WC run on theta-alumina, (100) slab, 11.6 Å film (remark: doubtful: it includes the strain energy of another functional's geometry) finished: surface energy = 0.99 J/m²; vs measured: Al2O3 (phase not stated): mean surface energy 0.905 J/m² (polycrystal)